{"compound": "SiGe", "space_group": "P1", "system": "neutral Si vacancy (site 4 of 7), 28-atom cell", "method": "LDA", "calculated ε(lowest unoccupied) − ε(highest occupied) [eV]": 0.000}